Computed values

[r2SCAN] monoclinic TaNb2PO10 (Pm): hole conductivity effective mass (directional harmonic mean) = 1.933 m₀
[r2SCAN] PtTi3GeSi3 (Pm): Fermi-level density of states = 0.575 states/eV per atom
[PBE] orthorhombic FeMnNi (Fmm2), uniaxial strain ε = +2% along [100]: d_max from Fe to its first coordination shell = 2.519 Å, avg. transverse strain εT = -0.638 %
[PET-OMAD-S (machine-learned potential)] HfSSe, nanosheet (remark: without LO-TO splitting): highest optical phonon frequency at Γ = 301 cm^-1
[r2SCAN] triclinic potassium hexafluoronickelate(III) (K3NiF6) (P-1): maximum site-projected spin moment = 2.210 μB
[PBE] PbSrNb2O6 (I-42m): atomic volume = 13 Å³/atom
[vdW-DF] WMo3S3Te5 (Pm), at 2 GPa: me* = 0.78 m₀
[LDA] MnSiCl6 (R3) (remark: doubtful): me* = 1.88 m₀
[revPBE] hexagonal Ba3SrNb2O9 (P63/mmc), at a pressure of 2 GPa: hole conductivity effective mass (directional harmonic mean) = 2.495 m₀
[GFN1-xTB (tight binding)] orthorhombic In4N3As (Amm2), +2% (010) biaxial strain: atomic volume = 20 Å³/atom
[PBEsol] NiCu3 (Cmmm), +2.4% biaxial strain in the (100) plane: atomic volume = 11 Å³/atom
[LDA (VWN)] h-BN (P63/mmc): calculated Eg = 3.4 eV [experiment: band gap = 5.97 eV (hexagonal, single crystal)]
[SevenNet-0 (machine-learned potential)] rhombohedral YGaO3 (R-3c): formation energy from the elements = -2.7 eV per atom
[PBE] monoclinic CrWMoO9 (P2/m): density of states within about 0.4 eV of the Fermi energy = 0.273 states/eV per atom
[r2SCAN+rVV10] rhombohedral TiSSe (R3m) (remark: doubtful: it includes the strain energy of another functional's geometry): formation energy from the elements = -1.3 eV per atom
[PBE] Sr2BiNbO6 (P4/mmm), at 20 GPa: a-axis length = 4.100 Å, cell length c = 8.139 Å, mass per unit volume = 6.957 g/cm3, mean nearest-neighbour distance = 2.159 Å, distance from strontium to the closest atom in its first coordination shell = 2.842 Å, d_max from Sr to its first coordination shell = 2.935 Å
[PET-OMat-S (machine-learned potential)] TaVCN (R3m): formation energy from the elements = -0.8 eV per atom
[AM05] tetragonal Al3AsSb2 (I-4m2): me* = 0.12 m₀
[PBEsol] thallium indium disulfide-III: minimum optical phonon frequency ω_min at the Γ point (imaginary modes negative) = 34.57 cm^-1
[PBEsol] tetragonal HZO (HfZrO4) (I-4m2): minimum optical phonon frequency ω_min at the Γ point (imaginary modes negative) = 126.4 cm^-1, mean electronic dielectric constant ε∞ = 4.308
[PET-OMAD-S (machine-learned potential)] tetragonal GaB2P3 (I-4m2): formation energy from the elements = -0.3 eV per atom
[optB88-vdW] 3R-tantalum disulfide: basal-plane resistivity scaling figure of merit (ρ0λ) = 10.97 10⁻¹⁶ Ω m², ρ0λ along c = 365.1 10⁻¹⁶ Ω m²
[HSE06] molybdenum dioxide (MoO2), nanosheet, isotropic in-plane strain of +1%: calculated direct gap Eg,dir = 2.604 eV
[PBE+D3] β′-AgZn, uniaxial strain ε = -0.5% along [111]: density of states within about 0.2 eV of the Fermi energy = 0.249 states/eV per atom, average electron speed at the Fermi level = 14.07 10⁵ m/s
[PBE] tetragonal Cs2LiAsI6 (P4/mmm), under biaxial strain of +3% in the (001) plane, other dimensions fixed: calculated Eg = 0.0 eV
[PET-MAD-S 1.6 (machine-learned potential)] InAlP2 (P-4m2): atomic volume = 23 Å³/atom
[LDA] bismuth telluride (Bi2Te3), nanosheet: electron affinity = 4.6 eV
[PBE0@PBE] GeSiN2O (Cc), +1% biaxial strain in the (100) plane: calculated direct gap Eg,dir = 5.830 eV
[PBE] monoclinic Hg4GeS6 (Cc), -0.75% (001) biaxial strain: atomic volume = 25 Å³/atom
[PBE] monoclinic KNaPt4Se3S3 (Cm), -0.8% (001) biaxial strain (remark: doubtful): me* = 0.40 m₀
[PBE] Pt3Hg3Ga2 (Pm): average Ga-site bond length (first coordination sphere) = 2.579 Å
[r2SCAN] trigonal MgZnSe2 (P3m1): hole conductivity effective mass (directional harmonic mean) = 0.410 m₀, Voigt–Reuss–Hill shear modulus = 21.48 GPa, E_VRH = 57.15 GPa, elastic modulus C11 = 86.56 GPa, elastic modulus C12 = 43.62 GPa